Simulation summary

Q: What does DFT-r2SCAN give for AuY3Zn2 (#123)?
A: The power reflection coefficient at 589 nm is 53.28 %, the refractive index at 589 nm is 2.829, the imaginary part of the refractive index at 589 nm is 3.092, the refractive index at 193 nm is 1.617 and the imaginary part of the refractive index at 193 nm is 1.804.

Q: What does r2SCAN+SOC give for a neutral missing tin atom (VSn) (site 1 of 4) in Ge5Sn2 (#1) (supercell of 28 atoms, under tin-rich conditions) (remark: doubtful: it includes the strain energy of another functional's geometry)?
A: The formation energy E_f is 2.3 eV.